DFT results

PBEsol predicts that the (110) surface of V8Co [I4/mmm] (slab thickness = 6.2 Å) has a work function of 4.92 eV.

PBEsol gives the (100) surface of Y4InSe3 [I4/mmm] (8.7 Å film) a work function of 3.32 eV.

r2SCAN+D3(BJ) gives a two-dimensional structure of Zr2TiPdTe8 a work function of 4.77 eV.

r2SCAN gives the (100) surface of La5GaSe4 [I4/m] (slab thickness = 9.6 Å) a work function of 2.50 eV.

r2SCAN+D3(BJ) predicts that the (11-20) surface of Ba2CaBiO6 [R-3] (slab thickness = 6.1 Å) has a work function of 5.87 eV.

optPBE-vdW gives a (001)-oriented film of RhPt3In (~8 Å thick ({110} of the parent tetragonal lattice), outermost In replaced by Cd) a work function of 5.25 eV.

r2SCAN+SOC predicts that the (11-20) surface of Ta2W2Mo [R-3m] (slab thickness = 9.0 Å) has a work function of 4.76 eV.

vdW-DF3-opt2 gives the (101) surface of CuAl5 [P4/mmm] (slab thickness = 5.4 Å) a work function of 4.35 eV.

MS1 predicts that a (001)-oriented film of ZrWSi (slab thickness of about 8 Å, indexed in the ordered cell, Zr atoms nearest the surface replaced with Ta) has a work function of 4.68 eV.

r2SCAN+SOC gives the (100) surface of Zr2TaSi2 [P4/mbm] (slab thickness = 6.8 Å) a work function of 3.68 eV.

PBEsol gives the (10-10) surface of ZrNiAl-type ScRuSi (slab thickness = 11.9 Å) a work function of 3.97 eV.

r2SCAN+SOC gives the (010) surface of BaCaZn [C2/m] (slab thickness = 4.4 Å) a work function of 2.43 eV.